DFT results

| formula | case | functional | remark | quadrupole coupling constant e²qQ/h of ⁷⁵As [MHz] | Voronoi atomic spin population ρ [electrons] |
|---|---|---|---|---|---|
| ZB GaAs | Si_Ga–Va_As pair, charge +1, spin 1/2, about Cs symmetry, nucleus: As with 4 Ga at 2.44 to 2.50 Å, 6.13 Å from the atom with the most spin, mean of 2 alike | r²SCAN on HSE06 geometries | this charge is never the stable one | 27.6 | 0.033 |